Calculated properties

When triclinic Sc(NH₃)Cl₃ in #2 is calculated with r2SCAN+rVV10, the chlorine 3p occupation number per atom is 5.5 and the VBM-referenced center of mass of the occupied Cl 3p partial DOS is -1.34 eV.

When orthorhombic TlOBr in #59 is calculated with r2SCAN+rVV10, the thallium 6s occupation number per atom is 0.9, the VBM-referenced center of mass of the occupied Tl 6s partial DOS is -5.11 eV, the thallium 6p occupation number per atom is 0.8, the VBM-referenced center of mass of the occupied Tl 6p partial DOS is -2.38 eV, the bromine 4p occupation number per atom is 5.2 and the VBM-referenced center of mass of the occupied Br 4p partial DOS is -1.23 eV.

We ran r2SCAN+U on triclinic NaPu₄O₁₂ in #2 and found that its plutonium 6d occupation number per atom is 1.4, its VBM-referenced center of mass of the occupied Pu 6d partial DOS is -4.05 eV, its plutonium 5f occupation number per atom is 4.8, its VBM-referenced center of mass of the occupied Pu 5f partial DOS is -2.07 eV, its oxygen 2p occupation number per atom is 4.4 and its VBM-referenced center of mass of the occupied O 2p partial DOS is -3.25 eV.

When rhombohedral K₃Ac₃HfS₈ in #166 is calculated with r2SCAN+rVV10, the sulfur 3p occupation number per atom is 4.8 and the VBM-referenced center of mass of the occupied S 3p partial DOS is -1.17 eV.

We ran DFT (r2SCAN) on cubic In₂Rh₂O₇ in #227 and found that its oxygen 2p occupation number per atom is 4.8 and its DOS-weighted average of E − E_F over occupied O 2p states is -3.84 eV.

We ran DFT (r2SCAN) on cubic TiNb₂Pd in #216 and found that its titanium 3d occupation number per atom is 2.7, its DOS-weighted average of E − E_F over occupied Ti 3d states is -1.63 eV, its niobium 4d occupation number per atom is 4.4, its DOS-weighted average of E − E_F over occupied Nb 4d states is -1.86 eV, its palladium 4d occupation number per atom is 9.1 and its DOS-weighted average of E − E_F over occupied Pd 4d states is -4.15 eV.

We ran DFT (r2SCAN) on tetragonal ZnGa₅Bi in #123 and found that its zinc 3d occupation number per atom is 9.9, its DOS-weighted average of E − E_F over occupied Zn 3d states is -7.87 eV, its gallium 4s occupation number per atom is 1.3, its DOS-weighted average of E − E_F over occupied Ga 4s states is -5.60 eV, its gallium 4p occupation number per atom is 2.0 and its DOS-weighted average of E − E_F over occupied Ga 4p states is -4.28 eV.

We ran DFT (r2SCAN) on orthorhombic BaSn₂O₃ in #34 and found that its oxygen 2p occupation number per atom is 5.1 and its VBM-referenced center of mass of the occupied O 2p partial DOS is -3.48 eV.

We ran DFT (r2SCAN) on tetragonal ScHfZrCu in #99 and found that its scandium 3d occupation number per atom is 1.8, its DOS-weighted average of E − E_F over occupied Sc 3d states is -1.39 eV, its hafnium 5d occupation number per atom is 3.1, its DOS-weighted average of E − E_F over occupied Hf 5d states is -1.94 eV, its zirconium 4d occupation number per atom is 3.2 and its DOS-weighted average of E − E_F over occupied Zr 4d states is -1.30 eV.

When C10H8Cl2O4 in P-1 is calculated with r2SCAN+rVV10, the carbon 2p occupation number per atom is 2.6, the VBM-referenced center of mass of the occupied C 2p partial DOS is -4.92 eV, the hydrogen 1s occupation number per atom is 0.7, the VBM-referenced center of mass of the occupied H 1s partial DOS is -4.97 eV, the oxygen 2p occupation number per atom is 4.3 and the VBM-referenced center of mass of the occupied O 2p partial DOS is -3.50 eV.

When monoclinic C₄H₁₁N₂O₆P in #4 is calculated with r2SCAN+rVV10, the oxygen 2p occupation number per atom is 4.8, the VBM-referenced center of mass of the occupied O 2p partial DOS is -2.73 eV, the nitrogen 2p occupation number per atom is 3.8 and the VBM-referenced center of mass of the occupied N 2p partial DOS is -5.62 eV.

When monoclinic yttrium(III) selenide (Y₂Se₃) in #15 is calculated with r2SCAN+rVV10, the yttrium 4d occupation number per atom is 1.8, the selenium 4p occupation number per atom is 4.7 and the VBM-referenced center of mass of the occupied Se 4p partial DOS is -1.85 eV.

When CsBePO4 in Pnma is calculated with DFT (r2SCAN), the cesium 5p occupation number per atom is 5.9, the VBM-referenced center of mass of the occupied Cs 5p partial DOS is -6.30 eV, the phosphorus 3p occupation number per atom is 1.1, the VBM-referenced center of mass of the occupied P 3p partial DOS is -5.42 eV, the oxygen 2p occupation number per atom is 5.1 and the VBM-referenced center of mass of the occupied O 2p partial DOS is -2.88 eV.

We ran DFT (r2SCAN) on orthorhombic Zr₂Ni₃Si₅ in #72 and found that its zirconium 4d occupation number per atom is 3.3, its DOS-weighted average of E − E_F over occupied Zr 4d states is -3.29 eV, its nickel 3d occupation number per atom is 8.9, its DOS-weighted average of E − E_F over occupied Ni 3d states is -3.47 eV, its silicon 3p occupation number per atom is 2.9 and its DOS-weighted average of E − E_F over occupied Si 3p states is -5.17 eV.

We ran r2SCAN+rVV10 on trigonal Mn₂CrTe₆ in #162 and found that its manganese 3d occupation number per atom is 5.5, its DOS-weighted average of E − E_F over occupied Mn 3d states is -3.47 eV, its chromium 3d occupation number per atom is 4.9, its DOS-weighted average of E − E_F over occupied Cr 3d states is -2.13 eV, its tellurium 5s occupation number per atom is 1.9 and its DOS-weighted average of E − E_F over occupied Te 5s states is -11.26 eV.

We ran DFT (r2SCAN) on tetragonal La₄Ir₂Pt in #122 and found that its lanthanum 5d occupation number per atom is 2.1, its DOS-weighted average of E − E_F over occupied La 5d states is -2.63 eV, its lanthanum 4f occupation number per atom is 0.2, its DOS-weighted average of E − E_F over occupied La 4f states is -2.30 eV, its iridium 5d occupation number per atom is 8.1 and its DOS-weighted average of E − E_F over occupied Ir 5d states is -2.48 eV.

When monoclinic EuZrF₇ in #4 is calculated with DFT (r2SCAN), the europium 5d occupation number per atom is 0.9, the VBM-referenced center of mass of the occupied Eu 5d partial DOS is -3.32 eV, the europium 4f occupation number per atom is 6.1, the VBM-referenced center of mass of the occupied Eu 4f partial DOS is -0.54 eV, the zirconium 4d occupation number per atom is 1.5 and the VBM-referenced center of mass of the occupied Zr 4d partial DOS is -3.80 eV.

We ran DFT (r2SCAN) on monoclinic Hf₄Cr₂In₅ in #10 and found that its indium 5p occupation number per atom is 2.2 and its DOS-weighted average of E − E_F over occupied In 5p states is -3.00 eV.

When orthorhombic ordered Ba₀.₆₂₅Sr₀.₁₂₅Ca₀.₂₅ in #63 is calculated with DFT (r2SCAN), the barium 5p occupation number per atom is 6.0 and the DOS-weighted average of E − E_F over occupied Ba 5p states is -14.70 eV.

We ran DFT (r2SCAN) on Au3SbS3 in R3c and found that its gold 5d occupation number per atom is 9.6, its VBM-referenced center of mass of the occupied Au 5d partial DOS is -3.09 eV, its antimony 5s occupation number per atom is 1.8, its VBM-referenced center of mass of the occupied Sb 5s partial DOS is -8.42 eV, its antimony 5p occupation number per atom is 2.5 and its sulfur 3p occupation number per atom is 4.6.

We ran r2SCAN+U+rVV10 on Fr2NaMoCl6 in Fm-3m and found that its molybdenum 4d occupation number per atom is 4.5, its VBM-referenced center of mass of the occupied Mo 4d partial DOS is -2.48 eV, its chlorine 3p occupation number per atom is 5.6 and its VBM-referenced center of mass of the occupied Cl 3p partial DOS is -2.01 eV.

When orthorhombic Sc₅Rh₆Zn in #71 is calculated with DFT (r2SCAN), the scandium 3d occupation number per atom is 1.8, the DOS-weighted average of E − E_F over occupied Sc 3d states is -2.65 eV, the rhodium 4d occupation number per atom is 8.5, the DOS-weighted average of E − E_F over occupied Rh 4d states is -2.71 eV, the zinc 3d occupation number per atom is 10 and the DOS-weighted average of E − E_F over occupied Zn 3d states is -7.00 eV.

When LuFe4Ge2 in Pnnm is calculated with DFT (r2SCAN), the lutetium 5d occupation number per atom is 2.4, the DOS-weighted average of E − E_F over occupied Lu 5d states is -2.83 eV, the lutetium 4f occupation number per atom is 14, the DOS-weighted average of E − E_F over occupied Lu 4f states is -4.74 eV, the iron 3d occupation number per atom is 6.8 and the DOS-weighted average of E − E_F over occupied Fe 3d states is -2.45 eV.

We ran r2SCAN+rVV10 on orthorhombic RbPtNpS₃ in #63 and found that its rubidium 4p occupation number per atom is 6.0, its DOS-weighted average of E − E_F over occupied Rb 4p states is -11.03 eV, its platinum 5d occupation number per atom is 8.7, its DOS-weighted average of E − E_F over occupied Pt 5d states is -3.27 eV, its neptunium 6d occupation number per atom is 2.5 and its neptunium 5f occupation number per atom is 4.0.

When hexagonal Au₂HfAl in #194 is calculated with DFT (r2SCAN), the gold 5d occupation number per atom is 9.5, the DOS-weighted average of E − E_F over occupied Au 5d states is -5.94 eV, the hafnium 5d occupation number per atom is 3.1, the DOS-weighted average of E − E_F over occupied Hf 5d states is -3.00 eV, the aluminum 3p occupation number per atom is 2.7 and the DOS-weighted average of E − E_F over occupied Al 3p states is -3.79 eV.

When monoclinic Zr₃CuGa₃ in #12 is calculated with DFT (r2SCAN), the gallium 4p occupation number per atom is 2.5 and the DOS-weighted average of E − E_F over occupied Ga 4p states is -2.45 eV.

When KF in Fm-3m is calculated with DFT (r2SCAN), the potassium 3p occupation number per atom is 6.0, the VBM-referenced center of mass of the occupied K 3p partial DOS is -9.65 eV, the fluorine 2p occupation number per atom is 5.8 and the VBM-referenced center of mass of the occupied F 2p partial DOS is -0.27 eV.

We ran r2SCAN+rVV10 on rhombohedral NaLiPb₂Cl₆ in #146 and found that its lead 6s occupation number per atom is 2.0, its VBM-referenced center of mass of the occupied Pb 6s partial DOS is -5.80 eV, its lead 6p occupation number per atom is 1.2, its chlorine 3p occupation number per atom is 5.6 and its VBM-referenced center of mass of the occupied Cl 3p partial DOS is -1.65 eV.

We ran r2SCAN+rVV10 on orthorhombic Cs₂Cu₂NbTe₄ in #21 and found that its tellurium 5s occupation number per atom is 1.8, its DOS-weighted average of E − E_F over occupied Te 5s states is -12.19 eV, its tellurium 5p occupation number per atom is 4.7 and its DOS-weighted average of E − E_F over occupied Te 5p states is -3.64 eV.

When cubic TiRuOsSi in #216 is calculated with DFT (r2SCAN), the silicon 3p occupation number per atom is 2.8 and the VBM-referenced center of mass of the occupied Si 3p partial DOS is -5.30 eV.

When monoclinic Ba₃AgIn₃ in #12 is calculated with DFT (r2SCAN), the indium 5p occupation number per atom is 2.8 and the DOS-weighted average of E − E_F over occupied In 5p states is -1.34 eV.

We ran DFT (r2SCAN) on orthorhombic Ba₃Pt₃Ga₈ in #71 and found that its gallium 4p occupation number per atom is 2.3 and its DOS-weighted average of E − E_F over occupied Ga 4p states is -3.22 eV.